Computed values

Within r2SCAN on r2SCAN+rVV10 geometries, reacted CF (split into CO (with O from the slab, on Ru) and F (on Ru)) on Ru(0001) slab with an ordered (2×2) overlayer of O adatoms in threefold hcp positions (¼ monolayer) (coverage 0.99 × 10¹⁴ cm⁻²) (remark: other products may be lower) is found to have an electron work function (EWF) with adsorbate of 5.57 eV. Within r2SCAN on r2SCAN+rVV10 geometries, reacted HexSH (split into C6H13S (on Mo) and H (on Mo)) on clean (110) surface of molybdenum (coverage 0.89 × 10¹⁴ cm⁻²) (remark: other products may be lower) is found to have an electron work function (EWF) with adsorbate of 3.63 eV. Intact adsorbed (1,3-cyclohexadiene)(methylcyclopentadienyl)iridium on bare Ir(111) (coverage 0.98 per nm²) was studied in r2SCAN on r2SCAN+rVV10 geometries (remark: partly dissociated, with a bond stretched by over 18%), where its electron work function (EWF) with adsorbate equals 3.45 eV. Adsorbed atomic O on uncovered (111) face of CoSi2 with a terminal silicon–cobalt–silicon trilayer (coverage 0.91 × 10¹⁴ cm⁻²) was studied in r2SCAN on r2SCAN+rVV10 geometries (remark: a bond of the surface opens), where its electron work function (EWF) with adsorbate equals 5.00 eV. Within r2SCAN on r2SCAN+rVV10 geometries, intact adsorbed trisilylamine on bare (100) face of TiN (coverage 0.86 × 10¹⁴ cm⁻²) (remark: at best metastable, as a reacted form is lower) is found to have an electron work function (EWF) with adsorbate of 3.00 eV.